First-principles data

rhombohedral AlF3, neutral F vacancy, 32-atom simulation cell by HSE06@PBE -> calculated largest gap near EF 6.331 eV, calculated ε(lowest unoccupied) − ε(highest occupied) 2.433 eV, total magnetization of the cell 1 Bohr magnetons, maximum local spin moment 0.099 Bohr magnetons [observed: undoped AlF3 (R-3c): band gap 11.0 eV (approximate value)]
Mg5Zn3O8 in #160, substitutional F impurity at the O site (site 3 of 8), 4.17% F-doped by r2SCAN+D3(BJ)-ATM -> calculated largest gap near EF 2.437 eV, calculated ε(lowest unoccupied) − ε(highest occupied) 0.000 eV
Na2Zn2O3 in #14 by PBEsol+D3(BJ) -> calculated largest gap near EF 1.201 eV, calculated ε(lowest unoccupied) − ε(highest occupied) 1.201 eV
zircon-type BNbO4, neutral B vacancy, 36-atom simulation cell by HSE06 -> calculated largest gap near EF 2.381 eV, calculated ε(lowest unoccupied) − ε(highest occupied) 0.000 eV, total magnetization of the cell 2.999 Bohr magnetons, maximum local spin moment 0.574 Bohr magnetons